Simulation summary

compound; space group; system; method; remark; result
O6ScTaZr; No. 163; lattice fixed to that of ScTiTaO6; TPSS; -; electron band mass 1.19 m_e
TiRu4Ge3; Pmmm; -; DFT (r2SCAN); -; D(E) averaged from about 0.2 eV below to about 0.2 eV above EF 0.191 states/eV per atom
As3Ga2In4Sb3; No. 156; -; DFT (PBEsol); -; K0 50 GPa
AsCl2H5; No. 44; -; r2SCAN+D3(BJ); without LO-TO splitting; highest Γ-point phonon frequency 2224 cm^-1
FeNi4Pt; No. 65; -; DFT (r2SCAN); -; formation enthalpy -0.14 eV/atom
TiNb3S4Se4; P3m1; -; rVV10; -; V/N 21.6 Å³/atom
SnPb7Se4Te4; Pm; -1.6% biaxial strain in the (010) plane; r2SCAN+rVV10; -; V/N 30.7 Å³/atom
CoGa5La; No. 123; -; LAK; -; calculated bandgap 0.00 eV
S4Zr5; No. 87; (001) biaxial strain, ε = +0.75%; SevenNet-l3i5 (machine-learned potential); -; V/N 21.4 Å³/atom
C24H12Cl4N4O2S8; No. 2; pressurized to 0.5 GPa; r2SCAN+D3(BJ); -; calculated bandgap 0.00 eV
Ag3AuZn; No. 1; -; hybrid DFT (HSE06); doubtful: it includes the strain energy of another functional's geometry; formation enthalpy -0.06 eV/atom
C3CoNP2Sr3; No. 6; -; hybrid DFT (HSE06); -; calculated lowest direct band-gap energy E_dir 1.050 eV